Calculated properties

formula & space group & functional & result \\
\hline
cesium rubidium potassium arsenide CsRb$_{3}$K$_{2}$As$_{2}$ & P3m1, No. 156 & r2SCAN+rVV10 & shortest K–As distance 3.38 Å; shortest Rb–As distance 3.57 Å; first-neighbor distance r(Rb–Rb) 3.64 Å; shortest Cs–Rb distance 3.65 Å \\
potassium plutonium chloride K$_{2}$PuCl$_{5}$ & Pnma, No. 62 & r2SCAN+U & m(Pu) 4.73 Bohr magnetons \\
C9H12N2O4 & Cc & r2SCAN+rVV10 shifted to the HSE06 gap & direct absorption onset at α = 1 μm⁻¹ 6.15 eV; computed absorption threshold measured from the band-gap energy 0.05 eV; direct absorption onset at α = 10 μm⁻¹ 6.43 eV; direct absorption coefficient at 589 nm 0.00 per μm; ideal PCE at 0.5 μm absorber thickness (direct transitions only) 0.0 % \\
C$_{10}$H$_{8}$BCl$_{2}$N$_{2}$ & P$\bar{1}$, No. 2 & r2SCAN+rVV10 & hole mass m$_{h}$ at 6 degrees from [1$\bar{1}$0] 0.82 m_e; hole mass m$_{h}$ at 20 degrees from [110] 3.5 m_e; hole effective mass perpendicular to the ab plane 25 m_e \\
Ni-Cu-Zn compound Ni$_{2}$Cu$_{3}$Zn$_{2}$ & P$\bar{1}$, No. 2 & DFT-r2SCAN & elastic constant C$_{44}$ 78.5 GPa; elastic constant C$_{55}$ 53.6 GPa; elastic constant C$_{66}$ 67.4 GPa; elastic constant C$_{14}$ 10.6 GPa; elastic constant C$_{15}$ -27.8 GPa; elastic constant C$_{16}$ 15.8 GPa \\
La-Ni-Rh-Ga compound La$_{2}$Ni$_{3}$RhGa$_{4}$ & P$\bar{4}$m2, No. 115 & DFT-r2SCAN & partial DOS of La 5d states at E$_{F}$ per eV and La atom 0.75; partial DOS of La 4f states at E$_{F}$ per eV and La atom 0.088; partial DOS of Ni 3d states at E$_{F}$ per eV and Ni atom 0.50; partial DOS of Rh 4d states at E$_{F}$ per eV and Rh atom 0.41; partial DOS of Ga 4s states at E$_{F}$ per eV and Ga atom 0.049; partial DOS of Ga 4p states at E$_{F}$ per eV and Ga atom 0.50 \\
Ni-Zn-Ga compound Ni$_{2}$Zn$_{2}$Ga & C2/m, No. 12 & DFT-r2SCAN & Ni 3d PDOS per atom integrated over occupied states 9.0; barycentre of the filled part of the Ni 3d band referenced to the Fermi energy -1.92 eV; Zn 3d PDOS per atom integrated over occupied states 10; barycentre of the filled part of the Zn 3d band referenced to the Fermi energy -7.79 eV; Ga 4s PDOS per atom integrated over occupied states 1.4; barycentre of the filled part of the Ga 4s band referenced to the Fermi energy -7.52 eV \\
gadolinium yttrium oxide GdY$_{7}$O$_{12}$ & I2$_{1}$2$_{1}$2$_{1}$, No. 24 & DFT-r2SCAN & electron effective mass for density of states calculations 0.42 m_e; effective conduction band density of states (300 K) 6.9e+18 per cm³; energy separation to the next conduction band of the same spin 0.34 eV; separation between E$_{c}$↑ and E$_{c}$↓ 0.05 eV; hole mass 6.4 m_e; m$_{h}$* (DOS) 5.0 m_e \\
Ni-Pt compound Ni$_{4}$Pt$_{5}$ & C2/m, No. 12 & DFT-r2SCAN & mean net atomic charge of Ni from Bader analysis 0.42 e; mean net atomic charge of Pt from Bader analysis -0.33 e \\
lanthanum magnesium gallium nitride La$_{2}$MgGaN & P4/mmm, No. 123 & DFT-r2SCAN & CIE L* 76; CIE a* 2; color parameter b* 2; chroma in the CIE L*a*b* colour space 3 \\
strontium nickel antimonide Sr$_{3}$Ni$_{2}$Sb$_{4}$ & C2/m, No. 12 & r2SCAN+rVV10 & elastic constant C$_{46}$ -1.2 GPa \\
lanthanum zinc molybdenum oxide La$_{2}$ZnMoO$_{6}$ & P$\bar{1}$, No. 2 & r2SCAN+U & rigidity modulus 51.1 GPa; Young's modulus 138 GPa; Poisson ratio (ν) 0.35; density ρ 6.92 g/cm3; bulk modulus 150 GPa; A$_{U}$ 0.59 \\